First-principles data

[r²SCAN+rVV10] near-interface Si dangling-bond defect (two Ge neighbors, one O neighbor) in HfO2/SiO2/strained Si0.75Ge0.25(001) (lattice-matched in plane to Si), 0.4 Å into the Si0.75Ge0.25 from interface 4, the lower (001) face of Si0.75Ge0.25 against SiO2, total charge 0, reaction: Si• + HF → Si-F + H (remark: one path at one site in one model; an end point may not be fully relaxed; not checked against measurements): energy of the separated products relative to the separated reactants = -0.42 eV
[LAK on r²SCAN geometries] amorphous In-Zn-O with In:Zn = 1:2, Zn atom (bonded to 3 O; to 4 O without the defect; 1.62 Å from the defect) at an O vacancy (charge 0; the missing O was bonded to 1 In and 2 Zn; nearest metals Zn at 1.6 Å, Zn at 1.6 Å, In at 1.9 Å, Zn at 3.3 Å and Zn at 3.4 Å) (remark: such values missed their lab check; a learned potential made the glass): ⁶⁷Zn quadrupolar coupling constant C_Q = 30.9 MHz
[r²SCAN] MgZnO2:Nb (space group Pmc2₁) with Nb substituting 6.25% of Zn, [Nb_Zn] = 1.3×10²¹ cm⁻³, ordered alloy, periodic array of neutral dopants, at the undoped r2SCAN lattice, no spin-orbit coupling (remark: the same calculation in HSE06 missed its lab check): Burstein–Moss shift ΔE_BM (undoped host, rigid bands, same electron concentration) = 1.109 eV, Drude effective mass of the dopant-free host with as many conduction electrons, modelled with rigid bands = 0.506 m_e, ħω_p (unscreened, undoped host in the RBA, equal electron density) = 1.90 eV
[r²SCAN+rVV10] initially bare Ag(111), after adsorbing 6.9 O per nm², removal of one surface atom as Ag(g), 0.86 nm² cell (remark: not checked against measurements; a rebuilt layer, which a real surface needn't reach; an upper bound): energy cost of removal at the easiest site found, with any ligands abstracted from the surface = 3.39 eV
[r²SCAN+rVV10] Si0.5Ge0.5(100) with coadsorbed OH (on every dimer Si) and H (on every dimer Ge) in an alternating-side pattern along the row, etch step (*Ge)2(*GeH)Si(OH) + HBr(g) → (*Ge)2SiBr(OH) + *GeH2 (HBr breaking the Si-Ge dimer bond), at the Si that starts bonded to O at 1.66, Ge at 2.39, Ge at 2.39 and Ge at 2.46 Å, whose 2.46 Å bond breaks, 1.22 nm² cell (remark: one random arrangement of the alloy): ZPE correction to E_ads (before reaction) = 0.06 eV, zero-point vibrational energy (ZPVE) contribution to the reaction energy from isolated reactants to product = 0.07 eV
[rev-vdW-DF2] CH3 adsorbed on Al-terminated θ-CuAl2(001) precovered with 2.2 hfac per nm², 1.83 nm² cell, hfac: hexafluoroacetylacetonate (remark: the surface itself rearranges; the layer rearranges into a lower form than its reference; the search may have missed a lower arrangement of the layer): shortest C-Al distance (adsorbate C, surface Al) = 1.99 Å, carbon–hydrogen bond length in the adsorbate = 1.10 Å
[DD-r²SCAN + one-dimensional multiphonon theory with HSE06 coupling] InGaZnO4 (space group P2/m, monoclinic), W_In–V_Ga, with its cations ordered, on the In site with 6 O neighbours at a mean 2.19 Å, net spin 0 μB at charge 0 and 1 μB at charge -1, in a metastable form at charge 0 (remark: the same atoms are lower as another defect; such values missed their lab check badly, and real capture can be far faster): σ_n(T = 300 K) for direct multiphonon capture of an electron at a defect of charge 0 = 4.9e-15 cm²
[dielectric-dependent r²SCAN hybrid on r²SCAN geometries] GaN (space group P6_3mc, hexagonal), F on N's site at the threading edge (a-type) dislocation, Burgers vector 1/3⟨11-20⟩, line along [0001], glide plane (1-100), core structure: 5/7 ring, one defect per 10.4 Å of line (remark: the same calculation in r2SCAN missed its lab check in Si): binding energy to the dislocation, positive if they attract, Fermi level 51% of the way up the gap, charge 0 at the core and +2 in the bulk = 2.85 eV
[r²SCAN with HSE06 band edges] ordered ZnSe0.25S0.75 (space group P-43m, cubic), Sn_Se, an ordered alloy, in the growth that favours it most, with chemical potentials relative to the elements of 0 eV for Sn and -1.7 eV for Se (remark: an unsure finite-size correction; not checked against measurements): ΔE_f(q = +4) with the Fermi energy at the VBM = -0.56 eV, ΔE_f(q = +3) with the Fermi energy at the VBM = 0.49 eV
[r²SCAN with half a core hole] amorphous Ga-Zn-O with Ga:Zn = 5:1, O atom (neighbours Ga at 1.90 Å (which has 6 O), Ga at 1.92 Å (5 O), Zn at 2.09 Å (4 O), Ga at 2.13 Å (6 O)), defect-free, quenched sample 7, 1 eV broadening, energy scale calibrated to ZnO's measured peak (remark: not checked against measurements; a learned potential made the glass): O K-edge σ_abs at peak 1 of 2 = 1.33 Mb, maximum cross-section σ_max of O K-edge absorption peak 2 of 2 = 1.00 Mb
[PBEsol ΔSCF on r²SCAN+rVV10 geometries] bare W(110) surface, C atom (in C4H10AlO; bonded to 3 H and Al) of the adsorbed product of the step AlMe2(OiPr) → AlMe(OiPr)* + Me*, coverage 0.88 per nm² (remark: not checked against measurements; the product may have lower forms; a charge-transfer final state, so the main line may lie higher): C 1s CLS (reference: C bonded to 3 H and Al in gas-phase Al(CH3)2(OiPr), work function φ of the adsorbate-free surface added) = -1.09 eV
[transition-state theory with Eckart tunneling on PBE0-D3(BJ)//ωB97X-D3(BJ)] gas-phase reaction MoOF4 + SiCl(OSiH3)3 → Mo(OSi(OSiH3)3)ClF4, second reactant: a molecular model of a chloride; surface modeled: silica (remark: not checked against measurements): log10(k_∞/cm³ molecule⁻¹ s⁻¹) at 100 °C = -32.4, log10(k_∞/cm³ molecule⁻¹ s⁻¹) at 200 °C = -28.9, log10(k_∞/cm³ molecule⁻¹ s⁻¹) at 300 °C = -26.7, log10(k_∞/cm³ molecule⁻¹ s⁻¹) at 400 °C = -25.0
[r²SCAN on HSE06 geometries] tetragonal GeO2, N_O–N_O, charge +1, spin 1/2, about C1 symmetry, nucleus: N with 1 N at 1.44 Å and 3 Ge at 1.92 to 2.08 Å, part of the defect, 1.44 Å from the atom with the most spin (remark: this charge is never the stable one): e²Qq/h (¹⁴N) = 4.54 MHz, Voronoi atomic spin population ρ = 0.104 electrons
[LAK on r²SCAN geometries] amorphous Ga-Zn oxide (Ga:Zn = 1:1), Ga atom (neighbours O at 1.79, 1.84, 1.85 and 1.90 Å; nearest metal Ga at 3.08 Å; 2.46 Å from the defect) at interstitial H (charge +1; as a hydroxyl; nearest metals Ga at 2.4 Å, Ga at 2.5 Å, Zn at 2.8 Å, Zn at 2.8 Å and Ga at 3.0 Å) (remark: such values missed their lab check; a learned potential made the glass; the sign means little, as η is near 1): ⁷¹Ga quadrupolar coupling constant C_Q = -16.1 MHz, η (EFG) = 0.94
[r²SCAN+rVV10] MFM capacitor of P4mm-phase PbTiO3 (001) with its O-terminated IrO2(110) top and bottom electrodes shorted, 11 cation planes thick, ending in TiO2, rutile IrO2 strained to fit the film, abrupt single-domain model, at the interface that the polarization points toward (remark: not checked against measurements; an electrode reconstructed; the film reconstructed here): N_contacts/A for Ti(film)–O(electrode) = 8.0 per nm², minimum d(Ti–O) across the interface (film Ti, electrode O) = 1.85 Å, mean interfacial bond length between film Ti and electrode O = 1.99 Å, N_contacts/A for O(film)–Ir(electrode) = 4.0 per nm², minimum d(O–Ir) across the interface (film O, electrode Ir) = 1.99 Å, mean interfacial bond length between film O and electrode Ir = 2.04 Å
[PBEsol on r²SCAN geometries] ZrB2 (space group P6/mmm, hexagonal), Ca diffusion by exchange with a vacancy, on Zr's site, paired with a vacancy of Zr, rich limits set by the pure elements or spontaneous vacancies, ignoring other compounds (remark: the same calculation in r2SCAN missed its lab check; may not be converged with the cell's size; diffusion in real samples may be far faster): Q with thermal equilibrium vacancies (Zr-rich limit) = 11.81 eV, Q with thermal equilibrium vacancies (B-rich limit) = 8.56 eV